DFT results

Formula; Symmetry; System; Theory; Remark; Result
PtCuAl2; P4/mmm; -; RPBE; doubtful: it includes the strain energy of another functional's geometry; formation enthalpy -0.55 eV per atom
Mg3ZnO4; R-3m; +1% uniaxial deformation along [11-20]; revPBE+D3(BJ); -; "ΔE vs. the undeformed cell 0.819 meV per atom; σ (uniaxial, tension positive) 2.753 GPa"
lonsdaleite-type Sn; -; -; PBE; -; electronic DOS in a window of about ±0.2 eV centered on the Fermi energy 0.055 states/eV per atom
CuAlS2; Pmn21; -; AM05; doubtful: it includes the strain energy of another functional's geometry; formation enthalpy -0.65 eV per atom
ZrTiI8; C2; -; PBE+D3(BJ); -; formation enthalpy -1.15 eV per atom
TiReSi; P-62m; -; r2SCAN; -; lowest Γ-point phonon frequency excluding acoustic modes (imaginary reported as negative) 147.2 cm^-1
ReSSe; P-6m2; fixed WSSe cell; PBE+D3(BJ); -; net spin moment 0.07 Bohr magnetons per atom
LiAuSe; P63/mmc; fixed LiAuTe cell; PBEsol; without LO-TO splitting; highest-frequency Γ mode without LO–TO splitting 181 cm^-1